When Sr3Zn3Si (C2/m, #12) is calculated with r2SCAN, the energy of formation is -0.29 eV per atom. When Ti2Se3 (R-3c) is calculated with r2SCAN, the energy of formation is -1.31 eV per atom.